Computed values

Within HSE06 hybrid DFT, a neutral C vacancy in C2 Sb1 Si1 Ti4 (space group P-6m2, no. 187) (32-atom cell) is found to have a density of states within about 0.4 eV of the Fermi level of 0.441 states/eV per atom.
GePTe3 (space group P21/m) was studied in rev-vdW-DF2, where its density of states within about 0.4 eV of the Fermi level equals 0.478 states/eV per atom.
Within SOGGA, a neutral Ti vacancy in Al3 Ir1 Ti2 (space group P6_3/mmc, no. 194) (36-atom cell) is found to have a density of states within about 0.4 eV of the Fermi level of 0.894 states/eV per atom, a spin polarisation near the Fermi level of 2.83 %, a net spin moment of the cell of 3.628 μB and a largest spin moment on one atom of 0.369 μB.
Within DFT-LDA, Ag1 Pd2 Zn1 (space group P4/mmm, no. 123) is found to have a density of states within about 0.4 eV of the Fermi level of 0.265 states/eV per atom.
Ag2 Au5 (space group P-1, no. 2) was studied in HSE06 hybrid DFT, where its density of states within about 0.4 eV of the Fermi level equals 0.229 states/eV per atom.
Within DFT (PBEsol), a neutral Nb vacancy (site 1 of 2) in Al1 Nb2 Ru6 Ti3 (space group Pmm2, no. 25) (24-atom cell) (remark: doubtful: the average over energy may be far from the value at the Fermi level itself, and can even change the other way) is found to have a density of states within about 0.4 eV of the Fermi level of 0.410 states/eV per atom.
Bi1 Hf3 Pd3 Sb2 (space group P-62m, no. 189) was studied in r2SCAN meta-GGA, where its density of states within about 0.4 eV of the Fermi level equals 0.591 states/eV per atom.
Within HISS, C5 Nb1 Si4 (space group I-4m2, no. 119) is found to have a density of states within about 0.4 eV of the Fermi level of 0.221 states/eV per atom.